First-principles data

Within r2SCAN, Cr-substituted polar orthorhombic Hf0.5Zr0.5O2 with Cr on 12.5% of cation sites and 3.12% of the O sites vacant to compensate it (0 GPa, Hf14Zr14Cr4O62 quasirandom supercell, single configuration, single domain, 1-axis on the long axis, 3-axis on the polarization vector as defined from cubic fluorite) (remark: not checked against measurements) is found to have an elastic stiffness coefficient c44 (Voigt notation) of 82 GPa, an elastic stiffness coefficient c55 (Voigt notation) of 61 GPa and an elastic stiffness coefficient c66 (Voigt notation) of 109 GPa.
tetragonal (P42/nmc) ZrO2 with Ga on 6.25% of the cation sites and Nb on 6.25% of the cation sites (stress-free, one quasi-random Zr28Ga2Nb2O64 cell) was studied in r2SCAN+rVV10, where its ECN(Ga) equals 4.0, its average length of bonds to Ga equals 1.888 Å, its ECN(Zr) equals 6.4, its average length of bonds to Zr equals 2.140 Å, its ECN(Nb) equals 5.4 and its average length of bonds to Nb equals 1.988 Å.
CO-covered Al-terminated θ-CuAl2(001) (surface cell area 1.46 nm²) was studied in RPBE//rev-vdW-DF2 (remark: not checked against measurements; the surface itself rearranges; at best metastable in rev-vdW-DF2), where its integral adsorption energy per adsorbate at 11.6 nm⁻² (negative if bound) equals -0.11 eV.
Within HSE06-D3(BJ)//r2SCAN+rVV10 with a CCSD(T) cluster correction, the etch step (*O)3ZrF + HF(g) → (*O)2ZrF2···*OH (HF adding across the Zr-O back bond; Zr in place of the reacting Si atom) on α-cristobalite SiO2 cut along the (101) plane and hydroxylated to 4.9 Q³ Si–OH groups per nm² (1.63 nm² surface cell) (remark: not checked against measurements; a lower adsorbed state, with the proton already passed, may exist) is found to have a reactant adsorption energy (negative if bound) of -0.82 eV.
Within r2SCAN+rVV10, antipolar orthorhombic (Pbca) ZrO2 with Ge on 6.25% of the cation sites (clamped to the polar phase's (111) plane at +1% biaxial strain, in its own lowest orientation, one quasi-random Zr30Ge2O64 cell) (remark: not checked against measurements) is found to have an energy relative to the polar o-phase (Pca2_1) film of 31.5 meV per formula unit.
an unsupported (110) nanosheet comprising 7 cationic layers of c-ZrO2 (Fm-3m) (adsorbates: none, symmetry: constrained) was studied in PBEsol on r2SCAN+rVV10 geometries (remark: not checked against measurements), where its relative energy of the parent bulk polymorph, referenced to bulk monoclinic P21/c equals 143.3 meV per cation.
Within r2SCAN, B19 WIr in No. 51 (r²SCAN geometry, b < a < c setting) is found to have a ballistic conductance per unit area across the (111) plane of 1.03 ×10¹⁵ S/m².
Within r2SCAN+rVV10, Be-Ge co-doped wurtzite AlN with 8.33% Be and 8.33% Ge on the cation sites (fully relaxed, single Al40Be4Ge4N48 SQS) is found to have a mean Z*_⊥(Al), perpendicular to c of 2.54 e, a mean Born dynamical charge of Al along [0001] or [001] (c axis) of 2.70 e, a mean Z*_⊥(Be), perpendicular to c of 1.80 e, a mean Born dynamical charge of Be along [0001] or [001] (c axis) of 1.88 e, a mean Z*_⊥(Ge), perpendicular to c of 3.03 e and a mean Born dynamical charge of Ge along [0001] or [001] (c axis) of 3.16 e.